Calculated properties

Al5Si [Cmmm] / r2SCAN / electron-phonon coupling parameter λep: 0.63 / partial λ of the lowest three phonon branches relative to λ_tot: 26 % / superconducting critical temperature Tc: 4.3 K / anisotropic Tc: 4.7 K / Tc^McMillan: 4.8 K / critical temperature Tc estimated with the Allen–Dynes equation: 4.9 K